Simulation summary

formula, case, theory, remark, result
amorphous In-Zn-O with In:Zn = 1:2, "O atom (bonded to 2 In and 2 Zn; 3.47 Å from the defect) at an O vacancy (charge +2; the missing O was bonded to 2 In and 2 Zn; nearest metals Zn at 2.2 Å, In at 2.5 Å, Zn at 2.6 Å, In at 2.6 Å and Zn at 3.3 Å)", r²SCAN, such values missed their lab check; a learned potential made the glass, ¹⁷O quadrupolar coupling constant C_Q 2.09 MHz; quadrupole asymmetry parameter η 0.88
"two-HF cleavage of the Si–C bond of SiF3–CH2SiH3 in aqueous solution, a cluster model of either SiC or SiCO", "microsolvated by 3 additional H2O, c(preassociated etchant) = 1 mol/L, associative path", r2SCAN-D4/SMD//B3LYP-D4, this method missed its lab check; the change with temperature is unreliable, decadic logarithm of the Eyring–Polanyi rate per bond in s⁻¹ at 80 °C with the pre-formed etchant complex at 1 mol dm⁻³ -7.0
CCN(ads) → CN(ads) + C(ads) on mixed-terminated (Al/Co) CoAl(110), -, rev-vdW-DF2, not checked against measurements, reaction energy with each species adsorbed separately -0.75 eV
β-Si3N4(0001) with surface densities of 6.0 nm⁻² for NH2 and 6.0 nm⁻² for NH, "band of the Si-N stretch of NH2 bonded to Si (mixed with the motion of the slab's own bonds; 7 modes per cell) at the reacting site before the step N-H* + MoF6 → N-MoF5* + HF, A_cell = 1.5 nm²", r2SCAN+rVV10, "such values missed their lab check in r2SCAN+rVV10; other bonds also changed, which the equation doesn't show", harmonic wavenumber of the lowest mode in the band 824 cm⁻¹; harmonic wavenumber of the highest mode in the band 851 cm⁻¹; harmonic wavenumber for polarization perpendicular to the surface 851 cm⁻¹; harmonic wavenumber ν̃ probed by an in-plane electric field 831 cm⁻¹
organosilica glass (SiCOH) with Si:CH3 = 3:1 (model composition Si30C10O55H30), "reaction Si-CH3 + H2S → Si-SH + CH4 of one molecule with one Si-CH3 bond, for one representative 1.83 Å Si–C bond, attacked Si coordinated by 3 O and 1 C, leaving C by 3 H and 1 Si, at 110°, 111° and 112° to the breaking bond", rev-vdW-DF2 on r2SCAN+rVV10 geometries, not checked against measurements; the glass is a bond-switching model, energy of the unreacted molecule adjacent to the bond vs. the isolated molecule and guest-free glass -0.44 eV
the reaction CHCCHCHCO* → CHCCHCHC* + O* on Ir(100), -, optB88-vdW//rev-vdW-DF2, the same calculation in rev-vdW-DF2 missed its lab check, activation energy (Ea) relative to the adsorbed reactant state 0.73 eV
GaN (gallium mononitride), "In(Ga)-Zn(Ga) complex, charge 0, spin 1/2, about Cs symmetry, nucleus: In with 4 N at 2.10 to 2.12 Å, part of the defect, 5.0 Å from the atom with the most spin", HSE, the isotropic part lacks core polarization, isotropic hyperfine coupling constant a_iso for ¹¹⁵In -100 MHz; b(¹¹⁵In) (A∥ = a + 2b) 9.04 MHz
substitutional N at a top-layer Sc site of the Sc-terminated ScSi(010) surface, "c < a < b setting, N moves off the lattice site on relaxation", RPBE on rescaled rev-vdW-DF2 geometries, "the same calculation in rev-vdW-DF2 missed its lab check on pure metals; metastable, as the impurity lies lower away from the site", "energy change on replacing one scandium atom with nitrogen drawn from gaseous NH3 less 3/2 H2, the removed atom going to solid scandium 2.52 eV"